Computed values

crystal  symmetry  case  functional  remark  ¹¹⁵In isotropic hyperfine constant [MHz]  axial component of the ¹¹⁵In hyperfine tensor, (A∥ − a_iso)/2 [MHz]
bixbyite In2O3  Ia-3  Mo on In's site, charge +2, spin 1/2, on the In site with 6 O at a mean 2.19 Å, about C2 symmetry, nucleus: In with 6 O at 2.10 to 2.44 Å, 3.44 Å from the atom with the most spin, mean of 2 alike  PBEsol on HSE06 geometries  the isotropic part lacks core polarization  57.2  0.47